formula	space group	system	functional	remark	result	measured
Al2Cu2SSe3	C2, No. 5	Si substitutional on Al (Si_Al)	HSE06	-	E(+/−) - E_VBM 1.91 eV; E_CBM - E(+/−) 0.55 eV	-
CaP2O6	Cc	interstitial Ca	HSE06	further charges may be stable	E(2+/0) - E_VBM 4.59 eV; E_CBM - E(2+/0) 3.10 eV	-
platinum fluoride PtF4	Cmce, No. 64	-	r²SCAN+rVV10	-	E_exf 23.8 meV/Å²; E_exf 60 meV per atom; monolayer E_vac − E_VBM 8.97 eV; electron affinity (EA) of a single layer 8.52 eV	-
intermetallic CaIn (001) surface	I4/mmm, No. 139	terminated by a half layer of Ca, with Ca beneath	r²SCAN	-	surface energy σ 0.94 J m⁻²	-
FeO4Sb (111) surface	Cmmm, No. 65	terminated by 2 O, with FeSb beneath, from the bulk band edges	r²SCAN+U	-	ionization energy 7.65 eV	-
barium samarium cobalt oxide BaSm2CoO5	Immm, No. 71	(100)-oriented surface, BaSm2CoO5-terminated, with BaSm2CoO5 beneath, from the bulk band edges	r²SCAN+U	4f levels left out	CBM depth below vacuum 1.24 eV	-
SrMgB2O5	P21/c	Be on B's site, site 4e at 0.18 0.09 0.43, in the growth that favours it most	r²SCAN with HSE06 band edges	-	defect formation energy of the +1 charge state for E_F at the valence band edge 1.80 eV; defect formation energy of the 0 charge state for E_F at the valence band edge 2.74 eV; defect formation energy of the -1 charge state for E_F at the valence band edge 4.37 eV	-
strontium titanium oxide SrTiO3	Imma, No. 74	Nb substitutional on Ti (Nb_Ti)	HSE06	By its imaginary polar vibration the perfect crystal would distort at 0 K, and these numbers are for the undistorted form	E(+/0) - E_VBM 3.38 eV; E_CBM - E(+/0) 0.00 eV	-
cubic MgO6Pb2Te (100) surface	-	terminated by a half layer of Pb2O2, with MgTeO4 beneath	r²SCAN	-	calculated surface gap 3.01 eV	-
magnesium oxide MgO	-	(110)-oriented surface, terminated by a half layer of MgO, with MgO beneath	r²SCAN	-	surface energy σ 1.83 J m⁻²	MgO (Fm-3m): mean surface energy = 1 J/m² (298 K)
Ca2MgO7Si2 (10-1) surface	P21/c, No. 14	terminated by a half layer of O, with Ca, a half layer of O and Mg beneath	r²SCAN	-	outward relaxation of surface O atoms relative to the slab center -0.14 Å	-
strontium vanadium oxide SrV2O5	Pmmn, No. 59	(010)-oriented surface, O-terminated, with V, O and SrO beneath, from the bulk band edges	HSE06	-	CBM depth below vacuum 2.94 eV	-